DFT results

crystal, space group, case, theory, ionization potential [eV]
rhombohedral MgIn2Se4, No. 166, (0001) facet, r2SCAN+rVV10, 5.58